Computed values

crystal & space group & case & functional & result \\
\hline
SbAs$_{3}$N$_{4}$O$_{4}$ & P1 & - & r²SCAN & elastic Debye temperature θ$_{D}$ 310.0 K \\
Ta3NbC2N2 & P-6m2 & (11-20) surface, 7.4 Å film & HSE03 & N(E) within ~0.2 eV of E$_{F}$ 0.485 states/eV per atom \\
Nb$_{2}$CuAl$_{3}$ & P6$_{3}$/mmc & (10$\bar{1}$0)-oriented surface, 8.8 Å thick layer & r²SCAN & mean nearest-neighbour distance 2.594 angstrom; film thickness (nucleus to nucleus) 7.767 angstrom; min. internuclear distance 2.433 angstrom \\
RuIr$_{3}$ & P6$_{3}$/mmc & Mn$_{Ru}$, substituted fraction x = 1/6 & r²SCAN & substitution energy -1.07 eV \\